1. bond scission of adsorbed CH$_{3}$CCHC(C)O that gives CH$_{3}$CCHCC* and O* on molybdenum (321): optB88-vdW//rev-vdW-DF2 (remark: not checked against measurements) reaction energy for separately adsorbed reactants and products -1.54 eV
2. elementary step CHOH* → HCO* + H* on β-Mo$_{2}$N(001) (Mo/N termination): rev-vdW-DF2 breaking O-H bond distance at the TS 1.30 Å, magnitude of the imaginary vibrational wavenumber at the saddle point, slab kept rigid 1482 1/cm, net QTAIM charge on the adsorbate in the transition state -0.92 e, ZPE correction to E$_{a}$,fwd -0.17 eV
3. gaseous Hf(SiMe3)(OMe)3, name: trimethoxo(trimethylsilyl)hafnium: binary-encounter-Bethe (BEB) theory on Hartree-Fock orbitals with an ωB97M-V threshold (remark: not checked against measurements; Hartree-Fock's electronic state may differ from DFT's) total electron ionization cross section at 8 eV 0.0739 Å², total electron ionization cross section at 10 eV 0.700 Å², total electron ionization cross section at 12 eV 1.48 Å², total electron ionization cross section at 15 eV 4.10 Å², total electron ionization cross section at 20 eV 10.3 Å², total electron ionization cross section at 30 eV 19.6 Å²
4. 180° domain wall on (010) in ferroelectric orthorhombic Pca2_1 HfO$_{2}$ with Al substituted for Hf at the wall, with the tetragonal pattern kept and the polar layers in register, charge -1, defect at (0, 0, 0) of the non-polar parent's cell, one defect per 53 Å² of wall: HSE06 on r²SCAN+rVV10 geometries (remark: not checked against measurements; uncorrected for its images' field, which can attract the wall) absolute energy difference between the two domains 0.001 eV
5. the gas-phase dissociation Ir(acac)2⁻ → Ir(acac) + acac⁻, acac: acetylacetonato: ωB97M-V//ωB97X-D3(BJ) (remark: not checked against measurements) energy of dissociation at 0 K 3.30 eV
6. GaN [#186], I2-type BSF on (0001), under 2% compressive biaxial strain in the plane: r²SCAN normal displacement across the fault (positive for expansion) 0.006 Å, electron potential-energy step across the fault, towards the cation face -0.132 eV
7. cristobalite-like GeSe$_{2}$ [#122], W substituting for Ge (WGe): DD-RSH-CAM (remark: spin-orbit coupling matters here, and is left out; less sure for a partly filled d or f shell; a charge may not be stable) (1+/2+) thermodynamic transition level above the valence band edge 0.18 eV, (1+/2+) thermodynamic transition level below the conduction band edge 2.69 eV
8. reaction Br2* → 2 Br* on Al-terminated γ-TiAl(110): optB88-vdW//rev-vdW-DF2 (remark: the same calculation in rev-vdW-DF2 missed its lab check; no saddle, as the path falls straight to the products; a reactant or product has no intact minimum) maximum energy along the proposed reaction path, relative to the gas-phase reactant -3.11 eV
9. HfO$_{2}$ glass, reaction Hf-O + CH3OH → Hf-OCH3 + H-O of one molecule with one Hf-O bond, at one 2.25 Å bond picked for a low product, with the attacked Hf bonded to 6 O, and the leaving O to 3 Hf at angles of 106° and 140° to the bond: PBE0-D3(BJ) on r²SCAN+rVV10 geometries (remark: a learned potential made the glass) computed Γ-point band gap of the cell before the molecule is introduced 6.44 eV
10. α-Al$_{2}$O$_{3}$ (0001), clean surface, etch step HBr(g) → Br (on 1 Al) + H (on 1 O) (HBr splitting its H-Br bond, starting over Al and O), 1.37 nm² cell: r²SCAN+rVV10 ZPE(product) − ZPE(separated reactants) 0.18 eV
11. hexagonal La2O3 [P-3m1], Al on La's site, charge +1, spin 1/2, about Cs symmetry, nucleus: O with 5 La at 2.67 to 2.80 Å and 4 O at 2.96 to 3.01 Å, with the most spin: PBEsol on HSE06 geometries ¹⁷O isotropic hyperfine coupling constant -21.4 MHz, electron–nuclear dipolar coupling constant T for ¹⁷O (A∥ = A$_{iso}$ + 2T) -81.7 MHz, e²qQ/h for ¹⁷O -9.50 MHz, ∫(ρ↑ − ρ↓) dV over the atom's Voronoi cell 0.582 electrons
12. In$_{2}$RhBa [#63], axes a < c < b: r²SCAN unit-cell edge length a 4.525 Å, b 11.524 Å, unit-cell edge length c 8.029 Å
13. amorphous Si$_{2}$N$_{2}$O surface terminated with 1.7 NH$_{2}$, 3.4 OH and 3.4 NH groups per nm², reaction O-H* + HfCl4 → O-HfCl3* + HCl, 1.18 nm² cell: HSE06-D3(BJ)//r²SCAN+rVV10 (remark: not checked against measurements; its edge-sharing tetrahedra may be unusually reactive; one patch of a glass that a learned potential made; the slab has a lower form) ΔE$_{rxn}$ (separated reactants → separated products) -0.54 eV
14. host O atom near the interface of a-HfO$_{2}$ on a-In$_{2}$O$_{3}$, 1.3 Å into the amorphous In2O3 from interface 1, total charge +1, reaction: O-H → H on another O, sought towards the channel's middle: HISS + transition-state theory with a kT/h prefactor (remark: one path at one site in one model; not checked against measurements) log10 of the reverse-reaction rate per second with zero-point vibrational energy correction, 125 °C 7.3, log10 of the reverse-reaction rate per second with zero-point vibrational energy correction, 400 °C 9.8
15. AlHI$_{2}$* → AlHI* + I* on Al/Ir-terminated IrAl(110): r²SCAN+rVV10//rev-vdW-DF2 (remark: the same calculation in rev-vdW-DF2 missed its lab check; the barrier may be too low, as DFT didn't follow the whole path) transition-state energy referenced to the vapour-phase reactant -3.42 eV
16. electron-attachment-induced cleavage of vapor-phase FeCl$_{3}$ into neutral FeCl$_{2}$ and the atomic chlorine anion: PBE0-D3(BJ)//ωB97X-D3(BJ) (remark: not checked against measurements) thermodynamic threshold (T = 0 K) -1.13 eV